DFT results

When a neutral O interstitial in LaY3O6 [P3m1] (30-atom cell, from the pure elements) is calculated with r²SCAN, the formation energy is 0.60 eV. When neutral antisite Mo on the S sublattice (next to 3 Mo) in hexagonal MoTiS4 [P-6m2] (pure-element reservoirs, 24-atom supercell) is calculated with PET-MAD-S 1.6 (machine-learned potential) (remark: doubtful: it includes the strain energy of another functional's geometry), the formation energy is 3.40 eV. We ran PBE on a neutral I-site vacancy in trigonal VTiI6 [P-31m] (pure-element reservoirs, 24-atom supercell) (remark: doubtful: it includes the strain energy of another functional's geometry) and found that its formation energy is 1.66 eV. When a neutral Al-site vacancy (site 2 of 4) in trigonal ordered AlSe0.75S0.25 [P3m1] (pure-element reservoirs, 32-atom supercell) is calculated with vdW-DF-cx (remark: doubtful: it includes the strain energy of another functional's geometry), the formation energy is 2.64 eV. We ran PBE on a neutral Pt-site vacancy in fluorite-type Al2Pt (Pt-rich case, periodic cell with 48 atoms) and found that its formation energy is 3.51 eV. We ran PBE on a neutral B vacancy (site 3 of 4) in WCrB8 [C2/m] (30-atom cell, from the pure elements) and found that its formation energy is 2.80 eV. When a neutral Pd-site vacancy in orthorhombic Ni2PdCoFe4 [Amm2] (pure-element reservoirs, 32-atom supercell) is calculated with PET-OMat-S (machine-learned potential), the formation energy is 1.58 eV. When a neutral C vacancy in Nb2CSn MAX phase [P63/mmc] (32-atom cell, from the pure elements) is calculated with PBEsol, the formation energy is 2.17 eV. We ran revTPSS on a neutral Ru-site vacancy (next to 2 Ge, 6 Ru and 5 Si) in rhombohedral ordered RuGe0.25Si0.75 [R3] (pure-element reservoirs, 32-atom supercell) (remark: doubtful: it includes the strain energy of another functional's geometry) and found that its formation energy is 1.77 eV. We ran PBE+D3 on a neutral O vacancy (site 5 of 8) in CdZn3O4 [Cm] (32-atom cell, from the pure elements) (remark: doubtful: it includes the strain energy of another functional's geometry) and found that its formation energy is 3.75 eV. When a neutral P-on-Al antisite in GaAlP2 [P-4m2] (32-atom cell, from the pure elements) is calculated with PBE+D3, the formation energy is 3.03 eV. We ran PBE on a neutral S-site vacancy in a sheet of WS2 (S-rich case, periodic cell with 36 atoms) and found that its formation energy is 2.83 eV. We ran PBEsol on a neutral Zr vacancy (site 2 of 3) in Zr6CN5 [P-3m1] (36-atom cell, from the pure elements) and found that its formation energy is 3.92 eV. We ran LDA on a neutral O-site vacancy (site 4 of 4) in monoclinic ordered Sn0.25Ge0.5Si0.25O2 [P2] (pure-element reservoirs, 24-atom supercell) and found that its formation energy is 4.45 eV. When a neutral C interstitial in CoNiSi4 [P4/mmm] (24-atom cell, from the pure elements) is calculated with PBE (remark: doubtful: it includes the strain energy of another functional's geometry), the formation energy is 4.40 eV. When a neutral O vacancy (site 4 of 6) in SnSiO4 [P2] (36-atom cell, from the pure elements) is calculated with LDA (remark: doubtful: it includes the strain energy of another functional's geometry), the formation energy is 2.73 eV.